First-principles data

| Compound | Space group | Theory | Lattice constant a [angstrom] | Lattice parameter b [angstrom] | c [angstrom] | Density [g/cm³] | ⟨dNN⟩ [angstrom] | Angle between the a and c axes of the conventional cell [°] |
|---|---|---|---|---|---|---|---|---|
| MgCdZn2Te4 | Pm | DFT (PBE) | 6.362 | 4.493 | 9.044 | 4.997 | 2.714 | 90.03 |